First-principles data

At the r2SCAN+U level, RbZrVF₇ (No. 63) shows a net magnetic moment μ of 0.0 μB/atom. According to r2SCAN+U, Al₂VO₅ (No. 63) has a net magnetic moment μ of 0.1 μB/atom. At the r²SCAN level, ScFeGe (P4/nmm) shows a net magnetic moment μ of 0.0 μB/atom. At the r2SCAN+rVV10 level, HgNpSnI₆ (No. 149) shows a net magnetic moment μ of 0.0 μB/atom. At the r²SCAN level, V₅MnRu₄ (No. 123) shows a net magnetic moment μ of 0.3 μB/atom. According to r²SCAN, NbFeGe (No. 189) has a net magnetic moment μ of 0.0 μB/atom. At the r2SCAN+U level, TlCrF3 (P4/mbm) shows a net magnetic moment μ of 0.0 μB/atom. At the r2SCAN+rVV10 level, La₆Co₂Rh (No. 162) shows a net magnetic moment μ of 0.0 μB/atom. At the r2SCAN+U level, NiP₂O₇ (No. 5) shows a net magnetic moment μ of 0.0 μB/atom. At the r²SCAN level, Ti₄WCo₃ (No. 123) shows a net magnetic moment μ of 0.3 μB/atom. According to r²SCAN, VRh₃Pt₁₂ (No. 123) has a net magnetic moment μ of 0.2 μB/atom. At the r²SCAN level, La₂MnNi₃Ge₄ (No. 115) shows a net magnetic moment μ of 0.0 μB/atom. According to r²SCAN, Ta5Co (C2/m) has a net magnetic moment μ of 0.0 μB/atom. According to r2SCAN+rVV10, Ba₂Pt₂Al (No. 166) has a net magnetic moment μ of 0.1 μB/atom. At the r²SCAN level, ScMnCu₄Zn₂ (No. 123) shows a net magnetic moment μ of 0.0 μB/atom. According to r²SCAN, BiNb₄Se₈ (No. 44) has a net magnetic moment μ of 0.0 μB/atom. According to r²SCAN, SrAgPuS3 (Cmcm) has a net magnetic moment μ of 0.8 μB/atom. At the r²SCAN level, Mo₂FeCo₃ (No. 194) shows a net magnetic moment μ of 1.3 μB/atom. According to r2SCAN+rVV10, Cs3EuP2S8 (P21) has a net magnetic moment μ of 0.4 μB/atom. According to r²SCAN, G-phase Cr₆Ni₁₆Si₇ has a net magnetic moment μ of 0.3 μB/atom. At the r2SCAN+U level, AgCr(SeO3)2 (Pna21) shows a net magnetic moment μ of 0.0 μB/atom. According to r2SCAN+rVV10, Li₂SrPuBr₈ (No. 2) has a net magnetic moment μ of 0.3 μB/atom. According to r2SCAN+U+rVV10, Rb₂MoI₂Br₄ (No. 12) has a net magnetic moment μ of 0.0 μB/atom. At the r²SCAN level, Rb₂Pu₃ZrO₁₂ (No. 8) shows a net magnetic moment μ of 0.3 μB/atom. At the r2SCAN+rVV10 level, LiTlInCl₆ (No. 149) shows a net magnetic moment μ of 0.0 μB/atom. According to r²SCAN, Co₃Ni₁₂Rh (No. 123) has a net magnetic moment μ of 1.0 μB/atom. At the r²SCAN level, Ce₂NpO₆ (No. 164) shows a net magnetic moment μ of 0.3 μB/atom. At the r2SCAN+U level, Rb2UBr5F (Cm) shows a net magnetic moment μ of 0.2 μB/atom. According to r²SCAN, Cs3Ca(AsO4)2 (C2/m) has a net magnetic moment μ of 0.1 μB/atom. According to r²SCAN, ordered FeTe₁.₅Se₀.₅ (No. 6) has a net magnetic moment μ of 0.0 μB/atom. At the r2SCAN+U level, buergerite tourmaline NaFe₃Al₆Si₆O₂₁(BO₃)₃F shows a net magnetic moment μ of 0.1 μB/atom. At the r2SCAN+U level, Mg₃V₂Si₄O₁₄ (No. 15) shows a net magnetic moment μ of 0.2 μB/atom.